First-principles data

* ZnGaInO4 (P2/m), complex of a W atom occupying an In lattice site and a Li atom occupying a Zn lattice site, Ga and Zn ordered in rows, charge +1, spin 1/2, on the In site with 6 O at a mean 2.19 Å, about C1 symmetry, nucleus: W with 6 O at 1.85 to 2.08 Å, part of the defect and with the most spin: hybrid DFT (HSE06) (remark: transition-metal guests' couplings missed their lab check; sensitive to the k-mesh; much of the isotropic part may be the PAW potential's error; the PAW potential made test molecules' isotropic parts too large; the orbital term is left out, and may be large; the isotropic part lacks core polarization; in a test radical the isotropic part was over 25% off the all-electron value) isotropic ¹⁸³W hyperfine coupling a -90.0 MHz
* wurtzite GaN (P63mc), Ni on Ga's site, charge -1, 2 unpaired electrons, no free-carrier scattering, 1e20 defects/cm³, averaged over directions: HSE06 (partly with r2SCAN force constants) + T-matrix and Boltzmann transport (remark: the same calculation in r2SCAN missed its lab check on dopants that give free carriers; the defect's scattering is probably a little low; leaves out scattering by the defect's spin or reorientation; from a small supercell, whose images affect the defect strongly) lattice thermal conductivity at 300 K (with only the defect's force-constant change) 123 W/(m K)